DFT results

formula & space group & case & functional & remark & surface energy [J/m2] \\
\hline
SnCuPd$_4$(010) slab & C2/m & thickness t = 4.3 Å & MACE-MPA-0 (machine-learned potential) & - & 1.29 \\
CuRh$_4$(110) slab & I4/m & thickness t = 8.4 Å & HISS & doubtful: it includes the strain energy of another functional's geometry & 2.58 \\
Zr$_2$Hf$_2$C$_3$(001) slab & P$\bar{1}$ & thickness t = 16.8 Å & r²SCAN & - & 2.16 \\
AlBAs2 & P-4m2 & (100) surface, 9.1 Å film & LDA & doubtful: it includes the strain energy of another functional's geometry & 1.05 \\